Simulation summary

AgRaSF [P4/nmm], Zn_Ag center, sublattice concentration 1/8 | hybrid DFT (HSE06) (remark: doubtful: it includes the strain energy of another functional's geometry) | substitution energy E_sub 0.81 eV
VPtSe4, Nb substituting for V in a sheet, 1 in 6 | DFT (r2SCAN) | substitution energy E_sub -0.29 eV
NbHfSrBaO₆ [F4̄3m] | DFT-PBEsol (remark: doubtful) | density of states within about 0.4 eV of the Fermi energy 0.210 states/eV per atom
ordered Mg₀.₂Hg₀.₈Te [R3m] | SevenNet-l3i5 (machine-learned potential) | elastic constant C44 10.28 GPa | Poisson's ratio (Voigt–Reuss–Hill average) 0.341 | speed of sound (longitudinal, polycrystalline) 2.712 km s⁻¹ | transverse sound velocity v_t of the polycrystalline aggregate 1.334 km s⁻¹ | Debye temperature Θ_D from the average sound velocity 134.3 K
HgAuAgO₄ [P1̄] | DFT-PBEsol | m_h* (harmonic average over directions) 2.144 m₀ | Ag₂HgO₄–Au₂HgO₄ mixing energy (I41/a endmembers as reference) -4.765 meV/atom
Pt₂WTiSi₄ [P4/mmm] | AM05 | density of states within about 0.4 eV of the Fermi energy 0.482 states/eV per atom
Pb₂RuSrO₆ [P2₁/c] | DFT (r2SCAN) | formation energy -1.60 eV/atom
wolframite-type scandium orthotantalate [P2/c] | hybrid DFT (HSE06) | theoretical largest eigenvalue gap in the neighborhood of the Fermi level 5.834 eV | theoretical occupied-unoccupied gap 5.834 eV
GeSiC3 [Cm] | DFT (r2SCAN) | cell parameter a 5.212 Å | unit-cell edge length b 16.13 Å | lattice parameter c 2.809 Å
(010) Ga₅Cu₂Ba surface [Immm], film thickness 17.7 Å | HSE12s | theoretical bandgap 0.00 eV
BaGa [I4/mmm], (100) surface, 14.6 Å film | rVV10+SOC (remark: doubtful: it includes the strain energy of another functional's geometry) | specific surface energy 0.75 J m⁻²
TaZrS₂Te₂ [P3m1], substitutional vanadium on the Ta site, sublattice concentration 1/4 | rVV10 | substitution energy E_sub -0.19 eV